Within derived from G0W0 with the Bethe-Salpeter equation (from r²SCAN) and from G₀W₀@r²SCAN, GaOF (P4_12_12, no. 92) is found to have a ratio of the lowest singlet exciton's binding energy to G0W0's least direct gap of 8.3 %.

Within derived from G0W0 with the Bethe-Salpeter equation (from r²SCAN) and from G₀W₀@r²SCAN, GaSI (Pnnm, no. 58) is found to have a ratio of the lowest singlet exciton's binding energy to G0W0's least direct gap of 10.1 %.

Within derived from the Wannier-Mott model (on r²SCAN's masses and permittivity) and from G₀W₀@r²SCAN, AgBSe2 (I-42d) is found to have a ratio of the lowest singlet exciton's binding energy to G0W0's least direct gap of 1.35 %.

the gold gallium iodide AuGaI4 (P2/c, no. 13) was studied in derived from G0W0 with the Bethe-Salpeter equation (from r²SCAN) and from G₀W₀@r²SCAN, where its ratio of the lowest singlet exciton's binding energy to G0W0's least direct gap equals 12.3 %.